Calculated properties

rhombohedral Rb4Sm3PuS8 (R-3m, #166)
functional: r2SCAN+rVV10
non-4f contribution to the total magnetic moment: 5 μB per formula unit
magnetic polarization J with 4f moments omitted: 0.13 T

orthorhombic PrCo2In (Pmma, #51)
functional: DFT-r2SCAN
non-4f contribution to the total magnetic moment: 3.7 μB per formula unit
magnetic polarization J with 4f moments omitted: 0.55 T
Fermi-level spin polarization in percent (4f moments excluded): -5

orthorhombic TbCoGe (Pnma, #62)
functional: DFT-r2SCAN
non-4f contribution to the total magnetic moment: 0.00 μB per formula unit

tetragonal Tb5Tl3 (I4/mcm, #140)
functional: DFT-r2SCAN
non-4f contribution to the total magnetic moment: 0.00 μB per formula unit